[r2SCAN meta-GGA] Mn₂Fe₅ in R3̄m, under uniaxial strain of +3% in the [0001] direction (remark: doubtful): electronic DOS in a window of about ±0.2 eV centered on the Fermi energy = 1.732 states/eV per atom
[DFT (PBEsol)] Hf₂WVO₈ in Cmmm, +1% biaxial strain parallel to (100): electronic DOS in a window of about ±0.4 eV centered on the Fermi energy = 0.497 states/eV per atom, DOS spin polarization near EF = 59.42 %, largest atomic spin magnetic moment = 1.716 μB, E_strain = 3.694 meV per atom, half-trace of the in-plane stress tensor (compression negative) = 4.890 GPa
[PET-OMat-S (machine-learned potential)] α-germanium nitride: formation energy from the elements = -0.11 eV per atom [measured: Ge3N4 (phase not stated): formation enthalpy -15.7 kcal/mol (298 K)]
[DFT (PBE)] CoNiO2 in P4/mmm (remark: not the ground state): net magnetization = 1.09 μB per atom